Computed values

With r²SCAN + spin-orbit coupling, we obtain for tetragonal Br1 H1 Sr1 (P4/nmm) a valence-band spin splitting of 0.00 meV, a spin-splitting parameter α of the valence band of 0.00 eV Å, an energy separation of the spin-split conduction bands of 0.00 meV and a spin-splitting coefficient α<sub>CB</sub> of 0.00 eV Å. Calculations on rhombohedral As2 K4 Zn1 (R-3m) with r²SCAN + spin-orbit coupling yield a valence-band spin splitting of 0.00 meV, a spin-splitting parameter α of the valence band of 0.00 eV Å, an energy separation of the spin-split conduction bands of 0.00 meV and a spin-splitting coefficient α<sub>CB</sub> of 0.00 eV Å. Calculations on rhombohedral Bi1 Br8 Rb1 Zn2 (R-3) with r²SCAN + spin-orbit coupling yield a valence-band spin splitting of 0.00 meV, a spin-splitting parameter α of the valence band of 0.00 eV Å, an energy separation of the spin-split conduction bands of 0.00 meV and a spin-splitting coefficient α<sub>CB</sub> of 0.00 eV Å. With r²SCAN + spin-orbit coupling, we obtain for V9O21(PO4) (I-4) a valence-band spin splitting of 1 meV and an energy separation of the spin-split conduction bands of 0.00 meV. With r²SCAN + spin-orbit coupling, we obtain for orthorhombic F3 La1 (Pmmn) a valence-band spin splitting of 0.00 meV, a spin-splitting parameter α of the valence band of 0.00 eV Å, an energy separation of the spin-split conduction bands of 0.00 meV and a spin-splitting coefficient α<sub>CB</sub> of 0.00 eV Å. With r²SCAN + spin-orbit coupling, we obtain for orthorhombic F3 Rh1 (Cmc2<sub>1</sub>) a valence-band spin splitting of 15 meV, a spin-splitting parameter α of the valence band of 0.07 eV Å and an energy separation of the spin-split conduction bands of 0.00 meV. Calculations on LiIn5Cl6 (C2/m) with r²SCAN + spin-orbit coupling yield a valence-band spin splitting of 0.00 meV, a spin-splitting parameter α of the valence band of 0.00 eV Å, an energy separation of the spin-split conduction bands of 0.00 meV and a spin-splitting coefficient α<sub>CB</sub> of 0.00 eV Å. With r²SCAN + spin-orbit coupling, we obtain for trigonal Ge2 Sb2 Se5 (P-3m1) a valence-band spin splitting of 0.00 meV, a spin-splitting parameter α of the valence band of 0.00 eV Å, an energy separation of the spin-split conduction bands of 0.00 meV and a spin-splitting coefficient α<sub>CB</sub> of 0.00 eV Å. Calculations on 4H-PbI2 (P63mc) with r²SCAN + spin-orbit coupling yield a valence-band spin splitting of 0.00 meV, a spin-splitting parameter α of the valence band of 0.07 eV Å, an energy separation of the spin-split conduction bands of 0.00 meV and a spin-splitting coefficient α<sub>CB</sub> of 0.08 eV Å. Calculations on triclinic Cl5 Hg7 In1 S6 (P-1) with r²SCAN + spin-orbit coupling yield a valence-band spin splitting of 0.00 meV, a spin-splitting parameter α of the valence band of 0.00 eV Å, an energy separation of the spin-split conduction bands of 0.00 meV and a spin-splitting coefficient α<sub>CB</sub> of 0.00 eV Å. With r²SCAN + spin-orbit coupling, we obtain for orthorhombic Ag1 O6 Sc1 Se2 (Pnma) a valence-band spin splitting of 0.00 meV, a spin-splitting parameter α of the valence band of 0.00 eV Å, an energy separation of the spin-split conduction bands of 0.00 meV and a spin-splitting coefficient α<sub>CB</sub> of 0.00 eV Å. Calculations on Fr3Bi2Cl9 (P-3m1) with r²SCAN + spin-orbit coupling yield a valence-band spin splitting of 0.00 meV, a spin-splitting parameter α of the valence band of 0.00 eV Å, an energy separation of the spin-split conduction bands of 0.00 meV and a spin-splitting coefficient α<sub>CB</sub> of 0.00 eV Å.